{"formula": "rhombohedral Ni2Al3", "sg": "R-3m", "xc": "LDA", "mean density of states in a window of roughly ±0.2 eV centred on EF [states/eV per atom]": 0.615}
{"formula": "hexagonal Ru3PrB2", "sg": "P6/mmm", "case": "-3% biaxial strain in (0001), no Poisson relaxation", "xc": "PBEsol", "mean density of states in a window of roughly ±0.2 eV centred on EF [states/eV per atom]": 1.313, "spin polarisation near the Fermi level [%]": 8.51, "highest spin moment of any atom [μB]": 0.150, "total energy per atom referenced to zero strain [meV per atom]": 82.86, "average in-plane stress (σxx + σyy)/2 (tensile > 0) [GPa]": -20.62}
{"formula": "fluorite-type Ga2Pt", "xc": "PBE", "mean density of states in a window of roughly ±0.2 eV centred on EF [states/eV per atom]": 0.440, "mean magnitude of the group velocity on the Fermi surface [10⁵ m/s]": 9.525, "Voigt–Reuss–Hill shear modulus [GPa]": 18.81, "polycrystalline Young's modulus (Hill) [GPa]": 53.33, "C11 [GPa]": 124.9, "C12 [GPa]": 99.79}
{"formula": "tetragonal FeLiAs", "sg": "P4/nmm", "case": "+1.5% strain applied along the [001] axis", "xc": "PBEsol", "mean density of states in a window of roughly ±0.2 eV centred on EF [states/eV per atom]": 0.619, "spin polarisation near the Fermi level [%]": -39.52, "highest spin moment of any atom [μB]": 0.353, "total energy per atom referenced to zero strain [meV per atom]": 0.815, "σ_uniaxial (tensile > 0) [GPa]": 1.313}
{"formula": "orthorhombic PdTiSi2", "sg": "Pmc21", "case": "+0.5% isotropic strain within the (100) plane", "xc": "LDA (VWN)", "mean density of states in a window of roughly ±0.2 eV centred on EF [states/eV per atom]": 0.435}
{"formula": "rhombohedral ordered SnSi1.5Ge0.5C2", "sg": "R3m", "case": "at 1.5 GPa", "xc": "optB88-vdW", "mean density of states in a window of roughly ±0.2 eV centred on EF [states/eV per atom]": 0.180}
{"formula": "hexagonal Co3ScB2", "sg": "P6/mmm", "xc": "PBEsol", "mean density of states in a window of roughly ±0.2 eV centred on EF [states/eV per atom]": 0.554}
{"formula": "V5CN4", "sg": "R-3m", "xc": "LDA", "mean density of states in a window of roughly ±0.2 eV centred on EF [states/eV per atom]": 0.749}
{"formula": "rhombohedral ordered In0.5Ga0.5As", "sg": "R-3m", "xc": "LDA", "mean density of states in a window of roughly ±0.2 eV centred on EF [states/eV per atom]": 0.554, "mean magnitude of the group velocity on the Fermi surface [10⁵ m/s]": 8.009}
{"formula": "AlB2-type TiB2", "sg": "P6/mmm", "case": "strained +2.25% in shear between [0001] and [1-100]", "xc": "PBE", "mean density of states in a window of roughly ±0.2 eV centred on EF [states/eV per atom]": 0.131, "total energy per atom referenced to zero strain [meV per atom]": 3.480, "σ_shear [GPa]": 5.800}
{"formula": "Ba2RuTaO6", "sg": "P4/mmm", "case": "+1% biaxial strain in the (001) plane", "xc": "PBEsol", "mean density of states in a window of roughly ±0.2 eV centred on EF [states/eV per atom]": 0.302, "spin polarisation near the Fermi level [%]": -34.22, "highest spin moment of any atom [μB]": 0.853, "total energy per atom referenced to zero strain [meV per atom]": 3.320, "average in-plane stress (σxx + σyy)/2 (tensile > 0) [GPa]": 4.016}
{"formula": "monoclinic ordered AlW0.5Mo0.5", "sg": "C2/m", "case": "+1% isotropic strain within the (001) plane", "xc": "rev-vdW-DF2", "mean density of states in a window of roughly ±0.2 eV centred on EF [states/eV per atom]": 0.515, "mean magnitude of the group velocity on the Fermi surface [10⁵ m/s]": 6.339}
{"formula": "CuZr", "sg": "Pm-3m", "xc": "PBE", "remark": "doubtful", "mean density of states in a window of roughly ±0.2 eV centred on EF [states/eV per atom]": 1.258}
{"formula": "rutile VO2", "sg": "P42/mnm", "xc": "LDA", "mean density of states in a window of roughly ±0.2 eV centred on EF [states/eV per atom]": 0.776}
{"formula": "rhombohedral HfTi3CN3", "sg": "R3m", "case": "+2% isotropic strain within the (0001) plane", "xc": "PBE", "mean density of states in a window of roughly ±0.2 eV centred on EF [states/eV per atom]": 0.367, "total energy per atom referenced to zero strain [meV per atom]": 13.15, "average in-plane stress (σxx + σyy)/2 (tensile > 0) [GPa]": 10.17}
{"formula": "orthorhombic PbHfCSn", "sg": "Pmm2", "xc": "r2SCAN+rVV10", "mean density of states in a window of roughly ±0.2 eV centred on EF [states/eV per atom]": 0.440, "mean magnitude of the group velocity on the Fermi surface [10⁵ m/s]": 5.415}
{"formula": "cubic MnMg", "sg": "Pm-3m", "xc": "WC", "remark": "not the ground state", "mean density of states in a window of roughly ±0.2 eV centred on EF [states/eV per atom]": 0.671, "mean magnitude of the group velocity on the Fermi surface [10⁵ m/s]": 2.735, "spin polarisation near the Fermi level [%]": -24.81, "highest spin moment of any atom [μB]": 2.919}
{"formula": "Hf3Zr2N5", "sg": "R-3m", "xc": "PBEsol", "mean density of states in a window of roughly ±0.2 eV centred on EF [states/eV per atom]": 0.311}
{"formula": "rhombohedral Zn2Li3", "sg": "R-3m", "xc": "r²SCAN", "mean density of states in a window of roughly ±0.2 eV centred on EF [states/eV per atom]": 0.315}
{"formula": "tetragonal Sn2MnBa", "sg": "I4/mmm", "xc": "RPBE", "mean density of states in a window of roughly ±0.2 eV centred on EF [states/eV per atom]": 0.786, "highest spin moment of any atom [μB]": 3.525}
{"formula": "HfTiNb2C2N2", "sg": "P3m1", "case": "-1% uniaxial strain along [11-20]", "xc": "r²SCAN", "mean density of states in a window of roughly ±0.2 eV centred on EF [states/eV per atom]": 0.205, "total energy per atom referenced to zero strain [meV per atom]": 1.771, "σ_uniaxial (tensile > 0) [GPa]": -4.987}
{"formula": "Pb2ZrRuO6", "sg": "I4mm", "xc": "PBEsol", "mean density of states in a window of roughly ±0.2 eV centred on EF [states/eV per atom]": 0.298, "spin polarisation near the Fermi level [%]": -78.01, "highest spin moment of any atom [μB]": 1.362}
{"formula": "Si4CGe3", "sg": "Amm2", "case": "+1.5% uniaxial strain along [100]", "xc": "GFN1-xTB (tight binding)", "mean density of states in a window of roughly ±0.2 eV centred on EF [states/eV per atom]": 0.152, "total energy per atom referenced to zero strain [meV per atom]": 1.192, "σ_uniaxial (tensile > 0) [GPa]": 1.318}
{"formula": "monoclinic Sn4Ni3Pd", "sg": "Pm", "xc": "PBEsol+SOC", "mean density of states in a window of roughly ±0.2 eV centred on EF [states/eV per atom]": 0.286}